[r²SCAN] AlTaN₂ (P6₃/mmc, hexagonal): shear modulus = 248 GPa, modulus of elasticity = 590 GPa
[r2SCAN+D4] Al₄HfS₈ (P2/m, monoclinic): shear modulus = 22 GPa, modulus of elasticity = 55 GPa
[r²SCAN] ThCr2Si2-type SrCo₂Si₂ (0 0 1), spin-unpolarized: electron work function = 1.72 eV
[the study of a defect (r2SCAN+rVV10, against HSE06's band edges)] Li₂PdBr₄ (Cmce, orthorhombic), Se substituting for Br (SeBr): formation energy of the defect with the Fermi level at mid-gap, under growth conditions that favour it = 1.75 eV